We ran ωB97X-D3(BJ) on the reactant-side complex (gas-phase ligand exchange, HfH2Cl2 + BH3 → HfH3Cl + BH2Cl) (singlet state) and found that its Hf-Cl internuclear distance for the bond broken in going from reactants to products is 2.33 Å, its bond order (Mayer) of the Hf–Cl bond broken on going from reactants to products is 1.17, its B-H internuclear distance for the bond broken in going from reactants to products is 1.26 Å, its bond order (Mayer) of the B–H bond broken on going from reactants to products is 0.66, its r(Hf–H) for the bond made in the reaction is 2.09 Å and its hafnium-hydrogen bond order from Mayer analysis for the bond that the reaction forms is 0.30.